First-principles data

| compound | space group | system | theory | result | lab value |
|---|---|---|---|---|---|
| La3AlCrS7 | P63, hexagonal | - | r2SCAN | ρ 4.35 g/cm^3; energy relative to competing phases -13 meV atom⁻¹; E_coh per atom 5.32 eV per atom | - |
| CsScBr4 | Pnma, orthorhombic | - | HSE06 | formation energy -1.92 eV per atom | - |
| CuZnF4 | C2/m, monoclinic | - | r2SCAN+U | shear modulus 34 GPa; E-modulus 94 GPa | - |
| CaV2O6 | P2/c, monoclinic | - | r2SCAN+U | formation energy -2.65 eV per atom | CaV2O6 (C2/m): formation enthalpy = -2335.5 kJ/mol (298 K) |
| PbGeSe2 | R3m | - | r2SCAN+rVV10 | ρ 7.09 g/cm^3; energy relative to competing phases 68 meV atom⁻¹; E_coh per atom 3.53 eV per atom | - |
| Cd3TeO6 (01-12) | R-3, rhombohedral | - | r2SCAN | surface energy σ 0.97 J/m² | - |
| hP6-WB2 (21-30) | - | - | r2SCAN | surface energy σ 3.62 J/m² | - |
| Fe2CoNi (001) | P4/mmm, tetragonal | - | r2SCAN | surface energy σ 2.44 J/m² | - |
| Cu3AsS3 | R3c, rhombohedral | - | r2SCAN+rVV10 | magnetization M 0.00 Bohr magnetons per atom | - |
| CuPd3O4 | Pmna, orthorhombic | temperature: 300 | HSE06 | four-phonon scattering rate normalized to the total rate for heat-carrying phonons at 300 K (BTE at the HSE06 level) 6.4 %; thermal-conductivity-weighted median phonon mean free path at 300 K from HSE06 BTE calculations 215.2 nm; relative increase in HSE06 κ_ph at T = 300 K with all elements monoisotopic 10.1 % | - |
| Zr6InSb | Pm-3 | - | r2SCAN | magnetization M 0.23 Bohr magnetons per atom | - |
| CuBeSi | F-43m | - | r2SCAN | ρ 4.29 g/cm^3; energy relative to competing phases 255 meV atom⁻¹; E_coh per atom 3.96 eV per atom; total DOS at the Fermi energy 0.28 per eV per atom | - |
| Sr2Tl | P-62m | (10-10) surface | r2SCAN | surface energy σ 0.48 J/m² | - |
| MgNiF6 | R-3, rhombohedral | - | DD-r2SCANH | excess of the smallest direct bandgap over the fundamental bandgap at the DD-r2SCANH level 0.04 eV | - |
| Be2PH | Cmcm, orthorhombic | element: P | GIPAW in r2SCAN-L, on the structure from r2SCAN | average NMR chemical shift of phosphorus-31 -538 ppm; Ω_max(³¹P) 33 ppm | - |
| Zn4InO5(NO3) | P21, monoclinic | carriers: electrons | HSE06 | effective mass m* of electrons along the axis of smallest mass from the HSE06 hybrid functional 0.37 m_0; m_e* (HSE06, heaviest direction) 19.48 m_0; electron density-of-states effective mass (HSE06) 0.77 m_0; assured m*_DOS,e (HSE06) 0.77 m_0; n-type Fermi surface complexity factor N_v*K* from HSE06 1.7; assured electron complexity factor (HSE06) 1.7 | - |
| TiSi2O6 (001) | C2, monoclinic | - | r2SCAN | surface energy σ 0.58 J/m² | - |
| HfSn2S4 (001) | C2/m, monoclinic | - | r2SCAN+rVV10 | ionization potential (IP) 5.44 eV | - |
| Ge2Se3 | R-3m, rhombohedral | - | r2SCAN | ratio of the second-largest to the largest principal plasma energy 1; solar absorptance of a flat surface 53 %; plasmonic quality factor −ε_1/ε_2 at 1550 nm 0.93; reflectance R at λ = 1550 nm 73 %; reflectivity difference ΔR between polarisations at λ = 1550 nm 31 points | - |
| La2W2O9 | I213, cubic | - | HSE06 | calculated direct band gap 4.67 eV; calculated energy gap including spin-orbit interaction 4.48 eV | - |
| Sc2Cu2Si3 | Cmcm | - | r2SCAN | ρ 4.66 g/cm^3; energy relative to competing phases 2 meV atom⁻¹; E_coh per atom 4.90 eV per atom; total DOS at the Fermi energy 0.26 per eV per atom | - |
| LiMgAs | F-43m | - | HSE06 | formation energy -0.85 eV per atom | - |
| In4SnTe4 | I-4, tetragonal | temperature: 300 | r2SCAN+rVV10 | phonon thermal conductivity κ_ph in the direction where it is highest, from the Boltzmann equation with r2SCAN at 300 K 2.90 W/m·K; isotopically pure average lattice thermal conductivity at 300 K (r2SCAN, BTE) 2.72 W/m·K; τ_4ph⁻¹/τ_tot⁻¹ for heat-carrying modes (r2SCAN-BTE, T = 300 K) 10.0 %; phonon mean free path at which the normalized cumulative κ_L reaches 0.5 (BTE with r2SCAN, T = 300 K) 99.5 nm; a-axis lattice thermal conductivity at 300 K (r2SCAN, phonon BTE) 2.90 W/m·K; phonon thermal conductivity along b at 300 K from r²SCAN Boltzmann transport calculations 2.90 W/m·K | - |
| Nb4MoBe2Si | I4/mcm | - | phonons alone in PBEsol, at 300 K | electron mean free path λ (300 K) 3.4 nm | - |